Calculated properties

According to DFT (r2SCAN), OSTh (space group P4/nmm) has an enthalpy of formation of -3.36 eV per atom. At the r2SCAN+rVV10 level, a (11-1)-oriented CdHgO2 surface (space group C2/m) shows a surface energy per unit area of 0.63 J/m². According to DFT (r2SCAN), LaN5Th3 (space group Cm) has an enthalpy of formation of -1.72 eV per atom. According to DFT (r2SCAN), a (112)-oriented Mo2N3 surface (space group C2/m) has a workfunction of 4.25 eV.